{"formula": "amorphous In-Ga oxide (In:Ga = 1:1)", "case": "O atom (bonded to 2 In and 1 Ga; 2.67 Å from the defect) at interstitial H (charge -1; as a hydroxyl; nearest metals In at 2.4 Å, Ga at 2.5 Å, In at 2.5 Å, In at 2.7 Å and Ga at 3.0 Å)", "xc": "HSE06 on r2SCAN geometries", "remark": "such values missed their lab check; a learned potential made the glass; metals trap two of the electrons, and in HSE06 such forms are almost never as stable as charge +1; includes a lasting rearrangement of the glass", "oxygen-17 quadrupolar coupling C_Q [MHz]": 4.66}
{"formula": "interstitial hydrogen in amorphous indium gallium zinc oxide (In:Ga:Zn = 2:3:1)", "case": "mean over O[2In+1Zn] environments", "xc": "r²SCAN", "remark": "a learned potential made the glass; not checked against measurements", "energy referenced to the average over O sites, charge +1 [eV]": -0.31}
{"formula": "gaseous HfCl(NH2)2", "case": "name: diamidochlorohafnium", "xc": "PBE0-D3(BJ)//ωB97X-D3(BJ)", "remark": "not checked against measurements", "IE_v [eV]": 6.64, "adiabatic ionization energy (AIE) [eV]": 6.43, "vertical electron affinity [eV]": 0.36, "adiabatic electron affinity (EA_a) [eV]": 0.47, "anion vertical electron detachment energy (VEDE) [eV]": 0.60}
{"formula": "neutral hydrolysis of the Si–C bond of the SiC or SiCO model cluster Si(OH)₃-CH₂CH₂SiH₃ in water", "case": "pure water, 3 explicit water molecules added, direct reaction, no adduct formed", "xc": "ωB97M-V/SMD//B3LYP-D4", "remark": "this method missed its lab check", "gas-phase electronic contribution to the activation free energy at 25 °C [kJ mol⁻¹]": 152.6, "contribution of implicit solvation to the free energy of activation at 25 °C [kJ mol⁻¹]": -2.9, "ZPE part of the Gibbs barrier (25 °C) [kJ mol⁻¹]": 1.3, "thermal enthalpy correction to ΔG‡ (excluding ZPE) at 25 °C [kJ mol⁻¹]": -4.4, "−TΔS contribution to ΔG‡ at 25 °C [kJ mol⁻¹]": 54.1}
{"formula": "W", "sg": "Pm-3n", "case": "F trapped at a vacancy, the lowest of the inequivalent W sites, F next to 3 W, including the vacancy's formation, F taken from F2 gas", "xc": "PBEsol on rescaled r2SCAN geometries", "remark": "not checked against measurements", "solution energy E_sol excluding zero-point energy [eV]": 2.54, "solution energy E_sol with r²SCAN ZPE [eV]": 2.57}
{"formula": "calcium-doped ZrO₂ in the polar Pca2_1 phase, Ca on 3.12% of cation sites with compensating V_O on 1.56% of O sites", "case": "(001) film, +2% biaxial strain, Zr₃₁CaO₆₃ SQS cell, single domain, axis 1 = long axis, axis 3 ∥ P (fluorite reference)", "xc": "r2SCAN+rVV10", "electronic (clamped-ion) part of the piezoelectric coefficient e33 [C/m2]": 0.57, "internal-strain contribution to the piezoelectric constant e33 [C/m2]": -2.66, "clamped-ion C33 [GPa]": 397}
{"formula": "amorphous InGaZnO4 of low density (4.75 g/cm³)", "case": "O atom (bonded to 1 In and 3 Zn; 3.79 Å from the defect) at an O vacancy holding two H (charge 0; as two H on metals; the missing O was bonded to 2 In and 1 Zn; nearest metals In at 2.1 Å, In at 2.5 Å, Zn at 2.5 Å, Zn at 2.6 Å and Zn at 3.7 Å)", "xc": "r²SCAN", "remark": "not checked against measurements; a learned potential made the glass; with the core hole its sign may differ", "initial-state oxygen 1s core-electron binding energy minus its mean value in the film without defects [eV]": 0.64, "O 1s BE shift (initial state only, same atom, defective minus pristine) [eV]": 0.17}
{"formula": "4H-carborundum", "case": "pair made of a N substitutional on C and an As substitutional on Si (NC–AsSi), 4H polytype, charge +1, spin 1/2, on the hexagonal site of C and the quasi-cubic site of Si, about Cs symmetry, nucleus: C with 3 Si at 1.88 to 1.90 Å and 1 As at 1.92 Å, 1.92 Å from the atom with the most spin", "xc": "r2SCAN on HSE06 geometries", "Voronoi atomic spin population ρ [electrons]": 0.059}
{"formula": "isolated Al⁰–La⁰ atom pair", "case": "lowest state found, E_int/Vnn, with Vnn the nuclear repulsion energy", "xc": "scalar-relativistic r2SCAN", "remark": "not checked against measurements", "Coulomb screening factor for atoms 0.6 Å apart": 0.0437, "Coulomb screening factor for atoms 0.7 Å apart": 0.0307, "Coulomb screening factor for atoms 0.8 Å apart": 0.0219}
{"formula": "RhH(PF₃)₂* dissociation into RhH(PF₃)* and PF₃* on the Al/Rh-terminated RhAl(110) surface", "xc": "rev-vdW-DF2", "remark": "this method puts whole depositions too far uphill", "ΔrE for separately adsorbed species [eV]": -0.45}
{"formula": "amorphous In-Ga-Zn oxide (In:Ga:Zn = 5:1:3)", "case": "O atom (bonded to 2 In, 1 Ga and 1 Zn; 3.46 Å from the defect) at interstitial H (charge -1; as a hydroxyl; nearest metals Zn at 2.4 Å, Zn at 2.5 Å, In at 2.5 Å, In at 2.9 Å and In at 3.3 Å)", "xc": "HSE06 on r2SCAN geometries", "remark": "such values missed their lab check; a learned potential made the glass; it may ionize in a larger cell; metals trap two of the electrons, and in HSE06 such forms are almost never as stable as charge +1; includes a lasting rearrangement of the glass", "oxygen-17 quadrupolar coupling C_Q [MHz]": 2.51}
{"formula": "transformation of Mo(O)₂(OH)(OMo(O)₂(OH)) into Mo(O)₂Br(OH) and Mo(O)₂(OH)₂ by reaction with HBr under aqueous conditions", "case": "in pure water, 1 M undissociated molecules, continuum solvation only", "xc": "ωB97M-V/SMD//B3LYP-D4", "remark": "checked against only a few measurements", "ΔrG(25 °C) [kJ mol⁻¹]": -14.4, "reaction energy (electronic, no ZPE or thermal corrections) [kJ mol⁻¹]": -13.6}